Simulation summary

Task: estimate the GGA-PBEsol result for MnFe5Ni6 (space group C2/m).
Answer: unit-cell edge length a 12.15 Å, b lattice parameter 4.937 Å, c-axis lattice parameter 4.312 Å, ρ_calc 8.810 g/cc, average nearest-neighbor distance 2.455 Å and ∠(a, c) of the conventional cell 90.64 °

Task: estimate the r²SCAN result for the Pt_Ti defect in Ti2Ag (space group I4/mmm) (sublattice concentration 1/18).
Answer: density of electronic states g(E) within roughly 0.4 eV on either side of the Fermi level 0.803 states/eV per atom

Task: estimate the GGA-PBEsol result for N substituting for O (site 2 of 2) in LaYCu2O4 (space group P-3m1) (1 in 16).
Answer: net spin magnetisation per cell 1 μB and highest spin magnetic moment among all atomic sites 0.291 μB

Q: What does HSE give for CaCoO (space group P4_2/mmc) (remark: doubtful: the run may have ended in a false, metastable or unconverged electronic or spin state)?
A: The calculated band gap is 0.00 eV.

Q: What does mBEEF give for Ti2TaNbAl10Hg2 (space group P4mm) (middle pair) (remark: doubtful: it includes the strain energy of another functional's geometry)?
A: The defect–defect interaction energy (negative if attractive) is -0.635 eV.

Task: estimate the r²SCAN result for Sc substituting for Mo (6-fold site) in Mo3B2 (space group P4/mbm) (1 in 18).
Answer: unit-cell edge length a 6.013 Å, c-axis lattice parameter 3.170 Å, mean dopant–neighbour distance over the 6 closest atoms 2.425 Å and volume change per atom 0.861 %

Q: What does optB88-vdW give for the (010) surface of Pd2B (space group Pnnm) (10.2 Å film)?
A: The density of electronic states g(E) within roughly 0.2 eV on either side of the Fermi level is 0.284 states/eV per atom.

Q: What does r2SCAN+rVV10 give for the v_Ti^{×} defect (site 2 of 2) in Hf3Ti2VN6 (space group P3m1) (48-site supercell) (remark: doubtful: the cells may differ in a second way, such as a distortion that only some of them made, so their differences needn't come from the stated change)?
A: The density of electronic states g(E) within roughly 0.4 eV on either side of the Fermi level is 0.363 states/eV per atom.

Task: estimate the GGA-PBEsol result for the O_i^{×} defect in Pt3Ni5GeSi3 (space group Pm) (24-site supercell).
Answer: density of electronic states g(E) within roughly 0.4 eV on either side of the Fermi level 0.313 states/eV per atom

Q: What does r²SCAN give for Y10Ga3Bi3 (space group P-62m)?
A: The density of electronic states g(E) within roughly 0.4 eV on either side of the Fermi level is 0.632 states/eV per atom.

Task: estimate the HSE result for a (10-10) film of La3CoAl3Si2 (about 12 Å thick (on the ordered crystal's own axes), with Lu for the outermost La).
Answer: work function 3.54 eV

Task: estimate the SevenNet-0 (machine-learned potential) result for HfSc2PdCu2Zn3 (space group Amm2).
Answer: formation energy -0.42 eV per atom

Task: estimate the GGA-PBEsol result for La3CrAlS7 (space group P63).
Answer: calculated maximum gap around the Fermi energy 0.242 eV

Q: What does PET-OMAD-S (machine-learned potential) give for Bi substituting for Hf in Co2HfSi2 (space group I4/mmm) (1 in 5)?
A: The ΔE_sub is 4.21 eV.

Task: estimate the r²SCAN result for Fe7Co (space group Fmmm) (remark: doubtful: it relaxed to a cell whose proportions differ from the given one's by over 8%).
Answer: lowest Γ-point phonon frequency excluding acoustic modes (imaginary reported as negative) -75.16 cm⁻¹

Q: What does r2SCAN+D3(BJ) give for the C_N defect (4-fold site) in NaLi2H3N2 (space group Pm) (sublattice concentration 1/8)?
A: The net spin magnetisation per cell is 1 μB and the highest spin magnetic moment among all atomic sites is 0.188 μB.

Q: What does OFR2 give for Ru4Zn23In (space group Cmmm)?
A: The density of electronic states g(E) within roughly 0.4 eV on either side of the Fermi level is 0.370 states/eV per atom.

Task: estimate the r²SCAN result for the Pb_Sn defect in Mg4Au2Sn (space group R-3m) (sublattice concentration 1/4).
Answer: density of electronic states g(E) within roughly 0.4 eV on either side of the Fermi level 0.312 states/eV per atom

Q: What does GGA-PBEsol give for the Si_P defect (site 4 of 5) in In4Al4P5Sb3 (space group Pm) (sublattice concentration 1/10)?
A: The calculated HOMO-LUMO energy gap ΔEHL is 0.000 eV.

Task: estimate the r2SCAN+D3(BJ)-ATM result for the Ca_Sr^{×} defect (site 2 of 2) in Sr3Ca4Zn (space group P4/mmm) (32-site supercell).
Answer: density of electronic states g(E) within roughly 0.4 eV on either side of the Fermi level 1.085 states/eV per atom

Q: What does HSE give for the (11-20) surface of KPbP (space group P6_3mc) (thickness t = 8.3 Å)?
A: The E_vac − E_VBM is 3.37 eV.

Q: What does HSE give for the S_F defect in SrPdF6 (space group R-3) (sublattice concentration 1/24) (remark: doubtful: it includes the strain energy of another functional's geometry)?
A: The ΔE_sub is 3.74 eV.

Task: estimate the GGA-PBEsol result for the (101) surface of Nb2Pd (space group I4/mcm) (4.0 Å film).
Answer: work function 4.17 eV

Task: estimate the r2SCAN+D3(BJ)-ATM result for Si substituting for P in AcZnPO (space group P4/nmm) (1 in 8).
Answer: ΔE_sub 2.13 eV